[r2SCAN with spin–orbit coupling] K3SbSe4 (R3c, No. 161): ratio of electrical conductivity to relaxation time at 900 K without doping = 0.00012 ×10¹⁸ per Ω m s
[r2SCAN with spin–orbit coupling] 6R-PbI2: ratio of electrical conductivity to relaxation time at 900 K without doping = 0.00011 ×10¹⁸ per Ω m s
[HSE06 with spin–orbit coupling] Na2AuBi (Cmcm): intrinsic electrical conductivity in the a direction divided by the relaxation time at room temperature = 0.0012 ×10¹⁸ per Ω m s, intrinsic electrical conductivity in the a direction divided by the relaxation time at 600 K = 0.11 ×10¹⁸ per Ω m s, intrinsic electrical conductivity in the a direction divided by the relaxation time at 900 K = 0.59 ×10¹⁸ per Ω m s, b-axis electrical conductivity per relaxation time σ/τ of the undoped material at room temperature = 0.00025 ×10¹⁸ per Ω m s, b-axis electrical conductivity per relaxation time σ/τ of the undoped material at 600 K = 0.052 ×10¹⁸ per Ω m s, b-axis electrical conductivity per relaxation time σ/τ of the undoped material at 900 K = 0.54 ×10¹⁸ per Ω m s
[r2SCAN with spin–orbit coupling] AgGaSeS (I212121, No. 24) (remark: The undoped crystal's own electrons and holes change the coefficient by 10 μV/K or more up to 10¹⁸ per cm³ at 900 K, and the second set's often at heavier doping and lower temperature too. Those values hang on the gap, and on giving electrons and holes the same relaxation time. r2SCAN usually makes a gap too narrow. HSE06 gives these bands a gap of 1.83 eV): ratio of electrical conductivity to relaxation time at 900 K without doping = 0.0040 ×10¹⁸ per Ω m s
[r2SCAN with spin–orbit coupling] Zr2Pd2AlBi intermetallic (I-42d, No. 122) (remark: The undoped crystal's own electrons and holes change the coefficient by 10 μV/K or more up to 10¹⁹ per cm³ at 600 K and up to 10²⁰ at 900 K, and the second set's often at heavier doping and lower temperature too. Those values, of which some even have their sign reversed, hang on the gap, and on giving electrons and holes the same relaxation time. HSE06 gives these bands a gap of 0.68 eV): intrinsic electrical conductivity in the a direction divided by the relaxation time at room temperature = 5e-05 ×10¹⁸ per Ω m s, intrinsic electrical conductivity in the a direction divided by the relaxation time at 600 K = 0.044 ×10¹⁸ per Ω m s, intrinsic electrical conductivity in the a direction divided by the relaxation time at 900 K = 0.55 ×10¹⁸ per Ω m s, relaxation-time-normalized electrical conductivity of the undoped crystal parallel to the c axis at room temperature = 3e-05 ×10¹⁸ per Ω m s, relaxation-time-normalized electrical conductivity of the undoped crystal parallel to the c axis at 600 K = 0.031 ×10¹⁸ per Ω m s, relaxation-time-normalized electrical conductivity of the undoped crystal parallel to the c axis at 900 K = 0.39 ×10¹⁸ per Ω m s
[r2SCAN with spin–orbit coupling] Tl2HgGeTe4 (I-42m, No. 121) (remark: The undoped crystal's own electrons and holes change the coefficient by 10 μV/K or more up to 10¹⁹ per cm³ at 300 K, up to 10²⁰ at 600 K and up to 10²⁰ at 900 K, and the second set's often at heavier doping and lower temperature too. Those values, of which some even have their sign reversed, hang on the gap, and on giving electrons and holes the same relaxation time. r2SCAN usually makes a gap too narrow. HSE06 gives these bands a gap of 0.32 eV): intrinsic electrical conductivity in the a direction divided by the relaxation time at room temperature = 0.27 ×10¹⁸ per Ω m s, intrinsic electrical conductivity in the a direction divided by the relaxation time at 600 K = 1.8 ×10¹⁸ per Ω m s, intrinsic electrical conductivity in the a direction divided by the relaxation time at 900 K = 4.2 ×10¹⁸ per Ω m s, relaxation-time-normalized electrical conductivity of the undoped crystal parallel to the c axis at room temperature = 0.23 ×10¹⁸ per Ω m s, relaxation-time-normalized electrical conductivity of the undoped crystal parallel to the c axis at 600 K = 1.6 ×10¹⁸ per Ω m s, relaxation-time-normalized electrical conductivity of the undoped crystal parallel to the c axis at 900 K = 4.1 ×10¹⁸ per Ω m s
[r2SCAN with spin–orbit coupling] ZnPt3O6 (zinc platinum oxide) (Cmmm, No. 65) (remark: The undoped crystal's own electrons and holes change the coefficient by 10 μV/K or more up to 10¹⁹ per cm³ at 600 K and up to 10²⁰ at 900 K, and the second set's often at heavier doping and lower temperature too. Those values hang on the gap, and on giving electrons and holes the same relaxation time. r2SCAN usually makes a gap too narrow. HSE06 gives these bands a gap of 1.12 eV): intrinsic electrical conductivity in the a direction divided by the relaxation time at room temperature = 0.00020 ×10¹⁸ per Ω m s, intrinsic electrical conductivity in the a direction divided by the relaxation time at 600 K = 0.044 ×10¹⁸ per Ω m s, intrinsic electrical conductivity in the a direction divided by the relaxation time at 900 K = 0.29 ×10¹⁸ per Ω m s, b-axis electrical conductivity per relaxation time σ/τ of the undoped material at room temperature = 0.00023 ×10¹⁸ per Ω m s, b-axis electrical conductivity per relaxation time σ/τ of the undoped material at 600 K = 0.050 ×10¹⁸ per Ω m s, b-axis electrical conductivity per relaxation time σ/τ of the undoped material at 900 K = 0.33 ×10¹⁸ per Ω m s
[r2SCAN with spin–orbit coupling] LaAgTeS (R-3m, No. 166): intrinsic electrical conductivity in the a direction divided by the relaxation time at 900 K = 0.00022 ×10¹⁸ per Ω m s, relaxation-time-normalized electrical conductivity of the undoped crystal parallel to the c axis at 900 K = 5.4e-05 ×10¹⁸ per Ω m s